Calculated properties

r2SCAN ΔSCF on r2SCAN+rVV10 geometries gives an F atom (bonded to Ta; accepting an H bond from O; one of 5 alike) of intact adsorbed TaF5 on hydroxylated α-Al2O3(0001), with 15.3 bridging OH per nm² (coverage 0.73 per nm²) (remark: its lab check passed, but had no case like this; a bond of the surface opens) a F 1s BE (vs. E_vac of the adsorbate-free surface, one-point calibration to experiment) of 690.22 eV. HSE06 ΔSCF on r2SCAN+rVV10 geometries predicts that an F atom (bonded to Si of the surface) of reacted XeF2 (split into FHOXe (with OH from the slab, with no bond to the surface) and F (on Si)) on α-cristobalite SiO2(101) with 4.9 single silanols per nm² (coverage 0.61 per nm²) (remark: its lab check passed, but had no case like this; other products may be lower) has a F 1s BE (vs. E_vac of the adsorbate-free surface, one-point calibration to experiment) of 692.46 eV. HSE06 ΔSCF on r2SCAN+rVV10 geometries predicts that an F atom (bonded to Hf of the surface; accepting an H bond from O) of reacted NF3 (split into FN (on O) and 2 × F (on Hf)) on hydroxylated monoclinic HfO2(-111) surface (2.3 terminal OH/nm², 2.3 bridging OH/nm²) (coverage 0.76 per nm²) (remark: its lab check passed, but had no case like this; other products may be lower) has a F 1s BE (vs. E_vac of the adsorbate-free surface, one-point calibration to experiment) of 688.52 eV. PBEsol ΔSCF on r2SCAN+rVV10 geometries predicts that an F atom (in F4W; bonded to W; F-W 1.83 Å) of reacted WF6 (split into F4W (on Al and N) and 2 × F (on Al)) on clean AlN(10-10) (coverage 1.08 per nm²) (remark: its lab check passed, but had no case like this; other products may be lower) has a F 1s BE (vs. E_vac of the adsorbate-free surface, one-point calibration to experiment) of 689.55 eV. r2SCAN ΔSCF on r2SCAN+rVV10 geometries predicts that an F atom (bonded to S; one of 2 alike) of intact adsorbed SF4 on clean (0001) surface of ruthenium (coverage 0.99 per nm²) (remark: its lab check passed, but had no case like this; at best metastable, as a reacted form is lower) has a F 1s BE (vs. EF, one-point calibration to experiment) of 684.46 eV. r2SCAN ΔSCF on r2SCAN+rVV10 geometries gives an F atom (in F4S, which has no bond to the surface; bonded to S; one of 2 alike) of reacted SF6 (split into F4S (with no bond to the surface) and 2 × F (on Si)) on OH- and H-passivated Si(100)-2×1 (one of each per dimer, OH lining one side of the row and H the other) (coverage 0.85 per nm²) (remark: its lab check passed, but had no case like this; other products may be lower; less sure, as electrons probably drifted into a level that the hole pulls down) a F 1s BE (vs. E_vac of the adsorbate-free surface, one-point calibration to experiment) of 692.73 eV. PBEsol ΔSCF on r2SCAN+rVV10 geometries predicts that an F atom (bonded to 3 Mo of the surface; one of 2 alike) of reacted XeF2 (split into Xe (with no bond to the surface) and 2 × F (on Mo)) on Mo(110), with half a layer of O in threefold hollows (2×1) (coverage 0.89 per nm²) (remark: its lab check passed, but had no case like this; other products may be lower) has a F 1s BE (vs. EF, one-point calibration to experiment) of 684.46 eV.